{"compound": "F_O defect in a-In-Zn-O (In/Zn = 1/2)", "system": "at an O site originally bonded to Zn at 1.95 Å, In at 2.15 Å, In at 2.23 Å, Zn at 2.46 Å, In at 2.48 Å", "method": "HISS", "remark": "a learned potential made the glass; not checked against measurements; one site in one model", "Fermi level, counted upwards from the conduction band minimum, at which the ion takes two electrons and parts into a neutral O vacancy and a distant ion (charge +1) [eV]": 1.01}
{"compound": "InGaZnO4", "system": "recoiling O atom, layered, Ga/Zn-ordered structure, axes b < a < c, bonded to 2 Ga and 2 Zn, 182-atom cell at 0 K, kicked about 3° off [-100], 58° from pointing at a bonded neighbour, on a line that passes 0.5 Å from the Ga atom 3.9 Å ahead, one trajectory after a recoil of 24.8 eV", "method": "RPBE on r2SCAN geometries", "remark": "not checked against measurements", "stored energy of the relaxed damage [eV]": 5.27}
{"compound": "an extra V atom in amorphous Hf41Si11N48", "system": "relaxed from the largest voids, mean over sites", "method": "PBEsol on r2SCAN geometries", "remark": "the same calculation in r2SCAN missed its lab check; a learned potential made the glass; single hops understate the barrier to diffusion", "minimum single-hop barrier [eV]": 1.23, "solution energy at the saddle point of the lowest-barrier hop, relative to bulk V [eV]": 1.60}
{"compound": "slab of Al0.25Ga0.75N with Si3N4-covered polar faces", "system": "Al atom (bonded to 4 N at 1.85 to 1.95 Å; 4.3 Å from the defect's centre; 1.3 Å into the Al0.25Ga0.75N from the interface at the N face (000-1) of Al0.25Ga0.75N) at interstitial H (charge +1; 5.1 Å into the Al0.25Ga0.75N from the interface at the N face (000-1) of Al0.25Ga0.75N) in a stack", "method": "PBEsol ΔSCF on HSE06 geometries", "remark": "atoms' shifts narrowly missed their lab check; one small model of the interface; the frozen core made Al's shifts 12% off in test molecules", "Al 2p binding energy shift referenced to the average in the interior of defect-free Al0.25Ga0.75N [eV]": 0.78, "initial-state (IS) core-level shift ΔEIS of Al 2p, with the mean binding energy inside the defect-free Al0.25Ga0.75N taken as zero [eV]": 0.72, "Al 2p final-state shift vs. the average peak position in the interior of the pristine Al0.25Ga0.75N [eV]": 0.06}